Calculations on NaSrBrCl2 (P63mc) with PBEsol, for one domain at 0 K yield an absolute c-axis piezoelectric strain coefficient d_33 of 53.6 pC/N.

With r²SCAN, for one domain at 0 K, we obtain for dysprosium orthoborate (P212121) an absolute c-axis piezoelectric strain coefficient d_33 of 0.0 pC/N.

Calculations on SrZnOSe (P63mc) with r²SCAN, for one domain at 0 K yield an absolute c-axis piezoelectric strain coefficient d_33 of 5.7 pC/N.

With a symmetry test for piezoelectricity, we obtain for SnF3 (R-3) an absolute c-axis piezoelectric strain coefficient d_33 of 0.0 pC/N, a largest squared coupling factor of the longitudinal thickness mode of 0.0 %, a highest longitudinal piezoelectric charge constant of 0.0 pC/N, a piezoelectric coefficient e_33 along the direction of its maximum of 0.00 C/m², a maximum effective transverse piezoelectric coefficient e31,f of 0.00 C/m² and a largest g_33 over all crystal orientations of 0 mV m/N.

With r²SCAN, for one domain at 0 K, we obtain for lithium metaantimonate (R3c) an absolute c-axis piezoelectric strain coefficient d_33 of 0.5 pC/N.

Calculations on Na5Li4Ta3S12 (P2/c) with a symmetry test for piezoelectricity yield an absolute c-axis piezoelectric strain coefficient d_33 of 0.0 pC/N, a largest squared coupling factor of the longitudinal thickness mode of 0.0 %, a highest longitudinal piezoelectric charge constant of 0.0 pC/N, a piezoelectric coefficient e_33 along the direction of its maximum of 0.00 C/m², a maximum effective transverse piezoelectric coefficient e31,f of 0.00 C/m² and a largest g_33 over all crystal orientations of 0 mV m/N.

Calculations on PbHfO3 (R3m) with r²SCAN, for one domain at 0 K yield an absolute c-axis piezoelectric strain coefficient d_33 of 5.1 pC/N.

With r²SCAN+rVV10, for one domain at 0 K, we obtain for Li2HgCl4 (I-42m) an absolute c-axis piezoelectric strain coefficient d_33 of 0.0 pC/N.

With r²SCAN, for one domain at 0 K, we obtain for Rb4Ta3SbO12 (Pm) an absolute c-axis piezoelectric strain coefficient d_33 of 42.5 pC/N.

Calculations on sodium tantalum oxide (R3c) with r²SCAN, for one domain at 0 K yield an absolute c-axis piezoelectric strain coefficient d_33 of 24.7 pC/N.

With a symmetry test for piezoelectricity, we obtain for Hf3GeO8 (P2/c) an absolute c-axis piezoelectric strain coefficient d_33 of 0.0 pC/N, a largest squared coupling factor of the longitudinal thickness mode of 0.0 %, a highest longitudinal piezoelectric charge constant of 0.0 pC/N, a piezoelectric coefficient e_33 along the direction of its maximum of 0.00 C/m², a maximum effective transverse piezoelectric coefficient e31,f of 0.00 C/m² and a largest g_33 over all crystal orientations of 0 mV m/N.

With r²SCAN, for one domain at 0 K, we obtain for Na2PdF6 (P321) an absolute c-axis piezoelectric strain coefficient d_33 of 0.0 pC/N.

Calculations on RbVB2O6 (P21/c) with a symmetry test for piezoelectricity yield an absolute c-axis piezoelectric strain coefficient d_33 of 0.0 pC/N, a largest squared coupling factor of the longitudinal thickness mode of 0.0 %, a highest longitudinal piezoelectric charge constant of 0.0 pC/N, a piezoelectric coefficient e_33 along the direction of its maximum of 0.00 C/m², a maximum effective transverse piezoelectric coefficient e31,f of 0.00 C/m² and a largest g_33 over all crystal orientations of 0 mV m/N.

Calculations on NaAlSiO4 (I-4) with PBEsol, for one domain at 0 K yield an absolute c-axis piezoelectric strain coefficient d_33 of 0.0 pC/N.

Calculations on potassium hexafluoroplumbate(IV) (P31c) with r²SCAN, for one domain at 0 K yield an absolute c-axis piezoelectric strain coefficient d_33 of 18.9 pC/N.

Calculations on Sr6MgH12Br2 (P-3) with a symmetry test for piezoelectricity yield an absolute c-axis piezoelectric strain coefficient d_33 of 0.0 pC/N, a largest squared coupling factor of the longitudinal thickness mode of 0.0 %, a highest longitudinal piezoelectric charge constant of 0.0 pC/N, a piezoelectric coefficient e_33 along the direction of its maximum of 0.00 C/m², a maximum effective transverse piezoelectric coefficient e31,f of 0.00 C/m² and a largest g_33 over all crystal orientations of 0 mV m/N.

Calculations on K2TeSe2 (Immm) with a symmetry test for piezoelectricity yield an absolute c-axis piezoelectric strain coefficient d_33 of 0.0 pC/N, a largest squared coupling factor of the longitudinal thickness mode of 0.0 %, a highest longitudinal piezoelectric charge constant of 0.0 pC/N, a piezoelectric coefficient e_33 along the direction of its maximum of 0.00 C/m², a largest g_33 over all crystal orientations of 0 mV m/N and a hydrostatic piezoelectric charge coefficient of 0.0 pC/N.

With r²SCAN, for one domain at 0 K, we obtain for RbAlSiO4 (Pna21) an absolute c-axis piezoelectric strain coefficient d_33 of 4.0 pC/N.

With a symmetry test for piezoelectricity, we obtain for BaTaNbO6 (P-1) an absolute c-axis piezoelectric strain coefficient d_33 of 0.0 pC/N, a largest squared coupling factor of the longitudinal thickness mode of 0.0 %, a highest longitudinal piezoelectric charge constant of 0.0 pC/N, a piezoelectric coefficient e_33 along the direction of its maximum of 0.00 C/m², a maximum effective transverse piezoelectric coefficient e31,f of 0.00 C/m² and a largest g_33 over all crystal orientations of 0 mV m/N.

Calculations on Zn2MoO4F2 (C2) with r²SCAN+rVV10, for one domain at 0 K yield an absolute c-axis piezoelectric strain coefficient d_33 of 0.0 pC/N.

Calculations on CeZr2O6 (Pca21) with PBEsol, for one domain at 0 K yield an absolute c-axis piezoelectric strain coefficient d_33 of 2.3 pC/N.

With r²SCAN+rVV10, for one domain at 0 K, we obtain for Ga2SnSiS6 (P1) an absolute c-axis piezoelectric strain coefficient d_33 of 3.4 pC/N.

Calculations on Na4Cr2O8·3H2O (Fdd2) with r²SCAN, for one domain at 0 K yield an absolute c-axis piezoelectric strain coefficient d_33 of 0.5 pC/N.

With r²SCAN+rVV10, for one domain at 0 K, we obtain for LiY3SiSe7 (P63) an absolute c-axis piezoelectric strain coefficient d_33 of 91.5 pC/N.